Within r2SCAN+D3(BJ)-ATM, Ta substituting for Ti (site 2 of 2) in La4Ti3O12 (space group R-3) (1 in 6) is found to have an energy of substitution of 1.46 eV.

Within LDA, the Cd$_{\mathrm{Al}}$ defect in Y$_{3}$AlC$_{3}$ (space group Pmma) (on 1 of 4 sublattice sites) (remark: doubtful: it includes the strain energy of another functional's geometry) is found to have an energy of substitution of 0.69 eV.

Within PET-OMat-S (machine-learned potential), the Co$_{\mathrm{Fe}}$ defect in Zr$_{4}$FeNi (space group I422) (on 1 of 4 sublattice sites) is found to have an energy of substitution of -0.35 eV.

The Pd$_{\mathrm{Ni}}$ defect (site 1 of 2) in Ni$_{3}$Al$_{2}$ (space group Fdd2) (on 1 of 18 sublattice sites) was studied in r2SCAN, where its energy of substitution equals -0.24 eV.

Within PBEsol, the Ge$_{\mathrm{In}}$ defect (site 4 of 4) in In$_{6}$NP$_{5}$ (space group Pmm2) (on 1 of 12 sublattice sites) (remark: doubtful) is found to have an energy of substitution of 0.56 eV.

The Ag$_{\mathrm{Ni}}$ defect in SrNi$_{2}$Ge (space group P6$_{3}$/mmc) (on 1 of 16 sublattice sites) was studied in TM (remark: doubtful: it includes the strain energy of another functional's geometry), where its energy of substitution equals 0.71 eV.

The Te$_{\mathrm{Si}}$ defect in B20 RuSi (on 1 of 16 sublattice sites) was studied in vdW-DF3-opt2 (remark: doubtful: it includes the strain energy of another functional's geometry), where its energy of substitution equals 3.29 eV.

Sn substituting for P in Cd2GeSiP4 (space group I-4) (1 in 20) was studied in SOGGA (remark: doubtful: it includes the strain energy of another functional's geometry), where its energy of substitution equals 1.61 eV.

The Ga$_{\mathrm{B}}$ defect (site 4 of 4) in W$_{3}$CrB$_{4}$ (space group P1) (on 1 of 16 sublattice sites) was studied in PET-MAD-S 1.6 (machine-learned potential), where its energy of substitution equals 2.59 eV.

The C$_{\mathrm{N}}$ defect in rock-salt ZrN (space group Fm$\bar{3}$m) (on 1 of 16 sublattice sites) was studied in LDA (remark: doubtful: it includes the strain energy of another functional's geometry), where its energy of substitution equals 2.58 eV.

The Cl$_{\mathrm{Se}}$ defect in Mg$_{2}$CuGaSe$_{4}$ (space group I$\bar{4}$2m) (on 1 of 20 sublattice sites) was studied in HSE06, where its energy of substitution equals 0.61 eV.

The Sb$_{\mathrm{In}}$ defect (next to 2 P and 2 Te) in AgIn$_{3}$P$_{2}$Te$_{2}$ (space group P$\bar{4}$m2) (on 1 of 12 sublattice sites) was studied in PET-OMat-S+D3(BJ) (machine-learned potential), where its energy of substitution equals 1.59 eV.

The Cl$_{\mathrm{Te}}$ defect (site 5 of 5) in La$_{2}$Te$_{5}$ (space group P2$_{1}$/m) (on 1 of 20 sublattice sites) was studied in HSE06+D3(BJ), where its energy of substitution equals 0.04 eV.

Te substituting for As (site 3 of 3) in Al6As5Sb (space group P-4m2) (1 in 20) was studied in TM (remark: doubtful: it includes the strain energy of another functional's geometry), where its energy of substitution equals 1.09 eV.

Within r2SCAN+rVV10, the Ag$_{\mathrm{Au}}$ defect in La$_{2}$Ni$_{4}$AuSb$_{3}$ (space group P$\bar{4}$m2) (on 1 of 4 sublattice sites) is found to have an energy of substitution of 0.46 eV.

Within optB88-vdW, S substituting for B in Zr2B (space group R-3m) (1 in 8) (remark: doubtful: it includes the strain energy of another functional's geometry) is found to have an energy of substitution of 2.01 eV.

The Ca$_{\mathrm{Mg}}$ defect (site 1 of 2) in MgBiO$_{3}$ (space group R3) (on 1 of 8 sublattice sites) was studied in r2SCAN, where its energy of substitution equals -1.11 eV.

The Cu$_{\mathrm{Ir}}$ defect in MgTaIrZn (space group F$\bar{4}$3m) (on 1 of 8 sublattice sites) was studied in PBEsol, where its energy of substitution equals 2.05 eV.

Within PBEsol, the Ni$_{\mathrm{Ag}}$ defect (site 7 of 8) in AuAg$_{8}$In$_{3}$ (space group P3m1) (on 1 of 32 sublattice sites) (remark: doubtful) is found to have an energy of substitution of 0.72 eV.

The Te$_{\mathrm{I}}$ defect in KICl$_{2}$ (space group R$\bar{3}$m) (on 1 of 7 sublattice sites) was studied in PBEsol, where its energy of substitution equals 1.32 eV.

Hf substituting for Zr (site 1 of 2) in Zr3MoRu2Si3 (space group Cm) (1 in 9) was studied in HSE06, where its energy of substitution equals 0.08 eV.

Within SG4, Cu substituting for Ru in MoRu4Al3 (space group I4/mmm) (1 in 16) (remark: doubtful) is found to have an energy of substitution of 0.74 eV.

Within SevenNet-l3i5 (machine-learned potential), the W$_{\mathrm{Ti}}$ defect in epsilon-Ti$_{2}$N (space group P4$_{2}$/mnm) (on 1 of 16 sublattice sites) is found to have an energy of substitution of 2.45 eV.

Within rev-vdW-DF2, the Ba$_{\mathrm{K}}$ defect in ordered K$_{0.5}$Na$_{0.5}$CdSb (space group P$\bar{3}$m1) (on 1 of 4 sublattice sites) (remark: doubtful: it includes the strain energy of another functional's geometry) is found to have an energy of substitution of -1.06 eV.